Simulation summary

* PbSn4Se5 [C2/m], (100) surface, 6.1 Å film: DFT-PBEsol (remark: doubtful: the cells may differ in a second way, such as a distortion that only some of them made, so their differences needn't come from the stated change) ionization potential (IP) 4.71 eV
* SrSnF6 [Fm-3m], (001) surface, 17.5 Å film: DFT-HSE06 ionization potential (IP) 10.72 eV